compound, symmetry, system, theory, remark, result
NbIr3, Pm-3m, "Ag substituting for Nb, 25% Ag", PBEsol+DMFT, -, largest lasting moment of a d shell in the paramagnet 0.067 μB; largest instantaneous moment of a d shell 1.694 μB
ScZr8, -, "(001) film, about 9 Å thick, with Y for the outermost Sc", HSE06 hybrid DFT, -, calculated band gap 0.00 eV
tetragonal SrGa₃Al₄, P4/mmm, "Sn_Al, 1 out of 16", HSE06 hybrid DFT, -, density of states within about 0.4 eV of the Fermi level 0.234 states/eV per atom
rhombohedral YScCSe(112̄0), R3m, thickness t = 8.9 Å, DFT (PBEsol), -, electron affinity 3.27 eV
monoclinic FeMo₃B₄, Pm, -, BEEF-vdW, -, calculated band gap 0.00 eV
triclinic HfZrTa₄Al₂C₈, P1, -, DFT-LDA, doubtful: it includes the strain energy of another functional's geometry, energy of mixing from HfTa2AlC4 and ZrTa2AlC4 in the P1 structure 0.240 meV/atom
orthorhombic LaRu₂AlO₆, Pmn2₁, "Hf_La, 1 out of 4", HSE06 hybrid DFT, -, density of states within about 0.4 eV of the Fermi level 0.177 states/eV per atom
InGeS₃, -, "Zn_In in a sheet, 1 out of 8", HSE06 hybrid DFT, -, net spin moment of the cell 1 μB; largest spin moment on one atom 0.061 μB
rhombohedral Mg₂Zn₃Se₂Te₃(112̄0), R3m, thickness t = 8.5 Å, EV93, -, electron affinity 2.96 eV
orthorhombic Co₅Cu₂(100), Immm, thickness t = 6.2 Å, DFT (PBEsol), -, density of states within about 0.2 eV of the Fermi level 1.097 states/eV per atom; largest spin moment on one atom 1.907 μB
anti-ThCr2Si2-type La₂BiO₂, -, "Y_Bi, 1 out of 5", r2SCAN meta-GGA, -, density of states within about 0.4 eV of the Fermi level 0.195 states/eV per atom
hexagonal Fe₆SiGe₂, P6̄2m, -, r2SCAN meta-GGA, without LO-TO splitting, highest zone-center phonon 443 cm⁻¹